Calculated properties

With r2SCAN molecular dynamics, we obtain for a recoiling C atom in SiC (P63mc) (4H polytype, on one of the polytype's inequivalent sites, bonded to 4 Si, 192-atom cell at 0 K, kicked about 3° off the line of one of its bonds, towards that neighbour, 3° from pointing at a bonded neighbour, 68° from the c axis, on a line that passes 0.1 Å from the Si atom 1.9 Å ahead) (remark: not checked against measurements; from the kinematics of one head-on collision with a free atom) a threshold H ion energy for any lasting displacement damage of 143 eV, a threshold He ion energy for any lasting displacement damage of 54.7 eV, a threshold B ion energy for any lasting displacement damage of 41.1 eV, a threshold F ion energy for any lasting displacement damage of 43.2 eV, a threshold Ar ion energy for any lasting displacement damage of 57.7 eV and a threshold As ion energy for any lasting displacement damage of 86.1 eV.